First-principles data

Task: estimate the SOGGA result for HfNiGe (Pnma).
Answer: electronic density of states near the Fermi level (within about 0.4 eV) 0.402 states/eV per atom

Task: estimate the PBEsol result for V_Mo× (site 4 of 4) in Ta₃Mo₅ (I4mm) (32-atom cell).
Answer: electronic density of states near the Fermi level (within about 0.4 eV) 0.662 states/eV per atom

Q: What does PBEsol give for V_Cu× (next to 4 In and 8 Ni) in Ni₅Cu₃In₄ (P2/m) (24-atom cell)?
A: The electronic density of states near the Fermi level (within about 0.4 eV) is 0.533 states/eV per atom.

Q: What does PBEsol give for CaYAgIn (F-43m)?
A: The electronic density of states near the Fermi level (within about 0.4 eV) is 0.554 states/eV per atom.

Task: estimate the LDA result for MnPd₁₄Ga (P4/mmm).
Answer: electronic density of states near the Fermi level (within about 0.4 eV) 1.255 states/eV per atom, spin polarization near the Fermi level 4.67 % and largest atomic spin magnetic moment 3.721 Bohr magnetons

Q: What does r2SCAN give for Pb substituting for Ga in LaIr2Ga2 (I4/mmm) (1 in 10)?
A: The electronic density of states near the Fermi level (within about 0.4 eV) is 0.429 states/eV per atom.

Task: estimate the HSE06 result for a neutral Ca vacancy (next to 12 Al, 1 Ca and 3 La) in Ca3LaAl8 (R3m) (48-atom cell).
Answer: electronic density of states near the Fermi level (within about 0.4 eV) 0.435 states/eV per atom

Q: What does r2SCAN give for Ca_Mg (next to 12 Mg) in Mg₃Sc₂Ru (P4/mmm) (1 in 27)?
A: The electronic density of states near the Fermi level (within about 0.4 eV) is 0.423 states/eV per atom.

Task: estimate the PBEsol result for Sn₃Ge₈Si₃ (Cm) (remark: doubtful: it relaxed to a cell whose proportions differ from the given one's by over 8%).
Answer: electronic density of states near the Fermi level (within about 0.4 eV) 0.100 states/eV per atom

Q: What does rev-vdW-DF2 give for V_Ta× (next to 5 Se and 1 Te) in Ta₂Mo₂Se₅Te₃ (P1) (24-atom cell)?
A: The electronic density of states near the Fermi level (within about 0.4 eV) is 0.341 states/eV per atom.

Task: estimate the HSE06 result for a neutral N vacancy in Sc3GaN (Pm-3m) (35-atom cell).
Answer: electronic density of states near the Fermi level (within about 0.4 eV) 0.492 states/eV per atom

Q: What does rMS-RPBEl give for TiCo2Al5 (I4/mmm)?
A: The electronic density of states near the Fermi level (within about 0.4 eV) is 0.431 states/eV per atom.

Q: What does vdW-DF3-opt2 give for ScCoTiSi₂ (C2/m)?
A: The electronic density of states near the Fermi level (within about 0.4 eV) is 0.664 states/eV per atom.

Task: estimate the HSE06 result for La2MnIr3Si4 (C222).
Answer: electronic density of states near the Fermi level (within about 0.4 eV) 0.453 states/eV per atom, spin polarization near the Fermi level 1.85 % and largest atomic spin magnetic moment 4.071 Bohr magnetons

Q: What does r2SCAN give for MgAg₂Ga₅ (Pbam)?
A: The electronic density of states near the Fermi level (within about 0.4 eV) is 0.306 states/eV per atom.

Task: estimate the r2SCAN result for Na substituting for Sr in LiSr3IrO6 (R-3c) (1 in 12) (remark: doubtful: the cells may differ in a second way, such as a distortion that only some of them made, so their differences needn't come from the stated change).
Answer: electronic density of states near the Fermi level (within about 0.4 eV) 0.267 states/eV per atom and spin polarization near the Fermi level -93.60 %